{"compound": "zincite (ZnO)", "system": "[11̄00]–[0001] shear strain: +5.4%", "method": "DFT (PBE)", "strain-induced change in total energy [meV per atom]": 4.157, "shear stress τ [GPa]": 1.983}
{"compound": "rhombohedral GaAlAsBi", "space_group": "R3m, rhombohedral", "system": "biaxially strained by +1% in the (112̄0) plane, cell otherwise fixed", "method": "PET-OMAD-S (machine-learned potential)", "strain-induced change in total energy [meV per atom]": 1.935, "mean in-plane normal stress in the tension-positive convention [GPa]": 1.105}